First-principles data

We ran DFT (PBEsol) on Hf substituting for Ca in CaLaAl2Si2 (space group P-3m1) (1 in 4) and found that its mean density of states in a window of roughly ±0.4 eV centred on EF is 0.382 states/eV per atom.